Simulation summary

We ran r2SCAN+rVV10 on K8Sb2Se (space group Immm) and found that its K–Se nearest-neighbor distance is 3.25 Å, its NN K–K separation is 3.43 Å and its K–Sb nearest-neighbor distance is 3.57 Å.

When Ti2InS (space group R3m) is calculated with r²SCAN, the Ti–S nearest-neighbor distance is 2.35 Å and the Ti–In nearest-neighbor distance is 2.98 Å.